Formula & Case & Method & Remark & Result \\
\hline
clean a-InGaZnO$_{4}$ slab & N atom (in C9H17N2Zr; bonded to 2 C and Zr, and to Zn of the surface; one of 2 alike) of reacted ZrCp(NMe2)3 (split into C9H17N2Zr (on O and Zn) and C2H6N (on Ga)), areal coverage of 0.86 per square nanometer & r²SCAN+rVV10 & one small patch, and a learned potential made the glass; other products may be lower & d(N–C) 1.48 Å; d(N–Zr) 2.18 Å; nitrogen–zinc bond distance to the surface 2.07 Å; height above the topmost non-hydrogen atom of the adsorbate-free surface 0.5 Å \\
the reaction Ta((CH3)3CNH2)(NH2)* → Ta(NH2)* + (CH3)3CNH2* on N-terminated ε-TaN(10-11) & - & rev-vdW-DF2 & this method puts whole depositions too far uphill & surface reaction energy ΔE, each adsorbate in its own cell -0.25 eV \\
the reaction MoOCl4* + H* → MoOCl3* + HCl* on Mo(321) & - & rev-vdW-DF2 & this method puts whole depositions too far uphill & surface reaction energy ΔE, each adsorbate in its own cell 1.14 eV \\
bare (100) face of TiN & inhibitor layer of HCOOH (bound by HCOOH → CHO2* + ½ H2), surface cell area 1.78 nm² & r²SCAN+rVV10 & this method missed its lab check on layers' densities and losses; its electronic state is in doubt & reaction energy per additional molecule on increasing the coverage from 0 to 0.6 nm⁻² -2.55 eV; reaction energy per additional molecule on increasing the coverage from 0.6 to 1.1 nm⁻² -2.54 eV; reaction energy per additional molecule on increasing the coverage from 1.1 to 1.7 nm⁻² -2.54 eV; reaction energy per additional molecule on increasing the coverage from 1.7 to 2.2 nm⁻² -2.50 eV; reaction energy per additional molecule on increasing the coverage from 2.2 to 3.4 nm⁻² -2.50 eV; reaction energy per additional molecule on increasing the coverage from 3.4 to 3.9 nm⁻² -2.46 eV \\
α-cristobalite SiO2(101) with 4.9 single silanols per nm² & band of the O-H stretch of OH bonded to Hf (one mode per cell) at the reacting site after the step Hf-O-H* + ZrCl4 → Hf-O-ZrCl3* + HCl (earlier: HfCl4 binds at O-H and loses Cl as HCl, then H2O replaces the grafted group's Cl with OH, releasing HCl (three times)), 1.6 nm² cell & rev-vdW-DF2 & such values missed their lab check in r2SCAN+rVV10; the product may have lower forms & band position (harmonic approximation) 3736 cm⁻¹ \\
glassy HfAl$_{2}$O$_{5}$ & reaction Hf-O + HF → Hf-F + H-O of one molecule with one Hf-O bond, attack at the Hf of one HfO7 unit, 2.29 Å bond taken as typical, leaving O shared by 3 Hf at 94° and 103° to this bond & PBE0-D3(BJ) on r²SCAN+rVV10 geometries & a learned potential made the glass & calculated E$_{g}$ (Γ point, unreacted cell without the molecule) 6.43 eV \\
bare Cu(111) & MoO2Cl2 adsorbed on a full inhibitor layer of butanethiol (bound by BuSH → C4H9S* + ½ H2; 6.1 per nm²), 1.48 nm² cell & transition-state theory on optB88-vdW//r²SCAN+rVV10 & not checked against measurements; with estimated vibrations & base-10 logarithm of the rate constant for desorption of the intact molecule in s⁻¹ at 250 °C 11.6; base-10 logarithm of the rate constant for desorption of the intact molecule in s⁻¹ at 400 °C 12.7 \\
borophosphosilicate glass with a 3:2:14 molar ratio of boron to phosphorus to silicon (model composition Si$_{28}$B$_{6}$P$_{4}$O$_{75}$) & one HF molecule, in the limiting constriction of one cell, whose centre lies 2.22 Å from the nearest atom of the undistorted network, shortest contact 2.35 Å for H···O & rev-vdW-DF2 on r²SCAN+rVV10 geometries & not checked against measurements; the glass is a bond-switching model; for the intact gas, which may also react with the glass & permeation activation energy E$_{P}$ (maximum along the most favorable pathway through the glass, measured from the free gas) -0.02 eV; diffusion barrier (highest point on the lowest-barrier path through the glass, relative to the lowest-energy site) 0.51 eV \\
4H-carborundum & manganese atom occupying a silicon lattice site (MnSi), 4H structure, spin-2 center with net charge -1, k site of the Si sublattice, roughly Cs symmetry & PBEsol on HSE06 geometries & - & spin population summed over all C atoms 0.29 electrons; spin population summed over all Mn atoms 3.37 electrons; spin population summed over all Si atoms 0.34 electrons \\
amorphous MoO$_{3}$ slab with a surface OH density of 4.1 per nm², modeling the native oxide on molybdenum & reaction [C6H6N]* + Hf(NMe2)4 → NMe2* + [C6H6N]Hf(NMe2)3 (Hf(NMe2)4 = tetrakis(dimethylamido)hafnium) at a full inhibitor layer of aniline (bound by aniline + OH* → C6H6N* + H2O; 2.7 per nm²), surface cell area 1.46 nm² & r²SCAN+rVV10 & not checked against measurements; a structure isn't fully relaxed; an inhibitor lifts off the surface, over an unknown barrier; from a constrained structure, not a true saddle; its electronic state is in doubt; one patch of a glass that a learned potential made & transition-state level, with the zero of energy at the separated reactants -1.12 eV; activation barrier from the adsorbed state 0.80 eV \\
CH$_{3}$CHCH$_{2}$* dissociation to CH$_{3}$CHCH* + H* at the (0001) surface of cobalt & - & harmonic transition-state theory on rev-vdW-DF2 & this method missed its lab check on barriers & log10 of the forward rate constant in s⁻¹ at 200 °C 9.2; log10 of the forward rate constant in s⁻¹ at 300 °C 10.0; log10 of the forward rate constant in s⁻¹ at 400 °C 10.5; log10 k$_{b}$ (s⁻¹ per site, unit coverages) at 300 °C 8.7; log10 of the reactive sticking probability at 300 °C 0.0 \\
reaction BH$_{3}$* + Cl* → BH$_{2}$* + HCl* on the Rh(211) surface & - & optB88-vdW//rev-vdW-DF2 & the same calculation in rev-vdW-DF2 missed its lab check; probably too high; no saddle, and the path may rise further; a reactant or product has no intact minimum & E$_{a}$ along the proposed path (from separately adsorbed reactants) 1.70 eV \\